Simulation summary

| crystal | system | method | remark | result |
|---|---|---|---|---|
| F-terminated Si(100)-(2×1) (one F per dimer atom) | surface Si atom (bonded to 4 Si; 2.7 Å below the surface's top heavy atom; one of 8 alike) | HSE06 ΔSCF on r2SCAN+rVV10 geometries | - | vacuum-referenced Si 2p3/2 core-level binding energy calibrated against one experimental peak 105.62 eV; Si 2p3/2 binding energy shift relative to the substrate peak -0.10 eV |
| amorphous In-Ga-Zn-O (In:Ga:Zn = 5:1:6) | O atom (neighbours Zn at 1.94 Å (which has 4 O), Zn at 2.01 Å (5 O), Zn at 2.04 Å (4 O), In at 2.05 Å (4 O)), quenched, defect-free, sample ID 4, 1 eV broadening applied, energy calibrant: measured ZnO peak | LAK with a full core hole on r2SCAN geometries | not checked against measurements; a learned potential made the glass | O K-edge XANES peak height (absolute cross section, peak 1 of 3) 1.16 Mb; cross section at the 2nd of 3 maxima in the O K-edge NEXAFS 0.56 Mb; O K-edge absorption cross section at the 3rd of 3 peaks 0.41 Mb |
| Ge(100)-(2×1):Cl with one Cl on each dimer atom | etch step (*Ge)GeCl3 + Cl2(g) → *GeCl + GeCl4(g) (Cl2 breaking the last Ge-Ge back bond; once the site has reacted with 2 Cl2), lateral cell area of 1.28 nm² | r2SCAN+rVV10 | includes the strain of a crowded layer | length of the newly formed Ge-Cl bond in the product 2.18 angstrom |
| (112) surface of tetragonal (P42/nmc) HfO2 | indexed on the primitive cell, bare, lowest termination found | r2SCAN+rVV10 | not checked against measurements | surface energy 2.06 J/m² |